Rh₃PtBi₄ in P2/m by DFT (r2SCAN) (remark: metallic, and in good metals electrons carry most of the heat) → K/μ 3.01, longitudinal sound velocity vL 3.71 km/s, shear sound velocity 1.78 km/s, average acoustic velocity 2.00 km/s, Debye temp. 214 K, theoretical minimum κL 0.52 W/mK